Calculated properties

| crystal | space group | system | method | remark | electronic DOS in a window of about ±0.4 eV centered on the Fermi energy [states/eV per atom] |
|---|---|---|---|---|---|
| Ge3Si3VW2 | Cm | Al at the Si position (next to 2 Ge, 3 Si, 2 V and 3 W), site fraction 1/9 | r²SCAN+SOC | - | 0.304 |
| PtAuSn4 | R-3m | Bi substituting for Sn (10-fold site), 1 in 16 | GGA-PBE | - | 0.487 |
| MoS3SeTi | P3m1 | Nb at the Ti position, site fraction 1/4 | PBE+D3(BJ) | doubtful | 0.327 |
| HfN4TiZr2 | R3m | neutral missing Zr atom (site 1 of 2), periodic cell with 32 atoms | GGA-PBE | - | 0.296 |
| AlHf2Zr | Pmm2 | - | GGA-PBE | - | 0.915 |
| TaNb3N4 | Pmm2 | neutral Ta vacancy, 32-atom cell | GGA-PBEsol | - | 0.259 |
| ThSc3As4 | Pm-3m | neutral Sc vacancy, 32-atom cell | GGA-PBEsol | - | 0.239 |
| C5Si4Ta | P3m1 | neutral missing Si atom (site 1 of 4), periodic cell with 40 atoms | GFN1-xTB (tight binding) | - | 0.385 |
| Al5Cd2 | I4/mmm | Ga at the Cd position, site fraction 1/10 | GGA-PBEsol | - | 0.388 |
| C3Hf2NTi2 | R3m | - | r²SCAN | - | 0.176 |
| aurostibite (AuSb2) | - | Pd at the Au position, site fraction 1/8 | GGA-PBE | - | 0.431 |
| ordered TiSi0.5Ge0.5 | P21/m | - | r²SCAN | - | 0.417 |
| 1T-Se2Ti | - | As at the Se position, with 5.56% arsenic | vdW-DF-C09 | - | 0.297 |
| ordered Sn0.125Ge0.875 | Amm2 | As at the Ge position (site 2 of 5), with 3.57% arsenic | rSCAN | doubtful | 0.109 |
| AgCu2Sn | Pmn21 | In at the Sn position, site fraction 1/8 | GGA-PBEsol | - | 0.271 |
| C3GeSi4 | Pmm2 | Al at the Si position (next to 2 C), site fraction 1/16 | r²SCAN | - | 0.069 |